DFT results

compound; symmetry; system; method; remark; incompressibility [GPa]; measured
intermetallic Fe7Ni9; I4/mmm; -; SevenNet-0 (machine-learned potential); "not the ground state; doubtful: it relaxed to a cell whose proportions differ from the given one's by over 8%"; 143; -
MnGeF4; R-3m; -; r2SCAN+rVV10; -; 108; -
intermetallic Ni5Sn; Cmmm; -; PET-OMat-S (machine-learned potential); -; 176; -
Hg3ZnMg2Sr2Si4; Cm; in the Sr2Mg2ZnCu3Si4 lattice; PET-OMat-S (machine-learned potential); -; 105; -
intermetallic Rh3Cu2Ag2; Amm2; -; PET-OMat-S (machine-learned potential); -; 150; -
intermetallic MgPt2; Pnma; -; PET-OMat-S (machine-learned potential); -; 158; -
Ba2Fe2OSe2H2; I4/mmm; -; DFT-r2SCAN; -; 60; -
HgMg2Te3 (mercury magnesium telluride); Imm2; -; PET-OMAD-S (machine-learned potential); -; 38; -
intermetallic W3Pt; Pm-3n; -; DFT-r2SCAN; -; 317; -
LaVMnP2 (lanthanum vanadium manganese phosphide); I-4m2; -; PET-OMat-S (machine-learned potential); -; 83; -
intermetallic FeCo2Al3; I4/mmm; I4/mmm atomic arrangement with 67% mixed pairs; MACE-MPA-0 (machine-learned potential); -; 185; -
CuSnSb2 (copper tin antimonide); I-42d; -; DFT-PBEsol; -; 55; -
ordered Mg0.25Zn0.75Se; P-43m; -; PET-MAD-S 1.6+D3(BJ) (machine-learned potential); -; 59; -
AlAgSiTe4; I-4; -; PET-OMAD-S (machine-learned potential); -; 32; -
Ru2CoCu5; P3m1; -; PET-OMat-S (machine-learned potential); -; 170; -
Hf3NbCN3; Amm2; -; PET-OMat-S (machine-learned potential); -; 253; -
MoNi3; P63/mmc; -; MACE-MPA-0 (machine-learned potential); -; 205; -
SnAg2Ba2Se4S; Cm; -; PET-OMAD-S (machine-learned potential); -; 48; -
MgScSi6 (magnesium scandium silicide); P4/mmm; -; DFT-PBEsol; -; 90; -
Sr2GeO2S2; C2/m; on the lattice of Sr2SnO2S2; DFT-PBEsol; -; 46; -
intermetallic Hf2OsAl3; P6_3/mmc; -; optPBE-vdW; -; 155; -
zinc-blende CdTe; F-43m; -; Stillinger-Weber (force field); -; 43; bulk modulus 42 GPa (zincblende)
intermetallic Au2Pt7; P-31m; -; DFT (LDA); -; 281; -
MnPt3O6 (manganese platinum oxide); Cmmm; -; DFT-PBEsol; not the ground state; 216; -